Simulation summary

crystal	system	method	remark	electronic reaction energy [eV]	reaction free energy with each gas at 1 bar (200 °C) [eV]	reaction free energy with each gas at 1 bar (300 °C) [eV]	reaction free energy with each gas at 1 bar (400 °C) [eV]
the reaction MoO2F2(g) + 3/2 Si2H6(g) → Mo(s) + SiF2(g) + 2 SiO(g) + 9/2 H2(g)	-	optB88-vdW//rev-vdW-DF2	this method missed its lab check, putting depositions too far uphill	1.85	-1.34	-1.95	-2.56
reaction Ru(CH2CHCHCH2)(PhEt)(g) + 13/2 HCHO(g) → Ru(s) + 6 C2H2(g) + 13/2 CO(g) + 17/2 H2(g)	PhEt: ethylbenzene	r2SCAN+rVV10//rev-vdW-DF2	this method missed its lab check, putting depositions too far uphill	17.84	6.60	4.69	2.76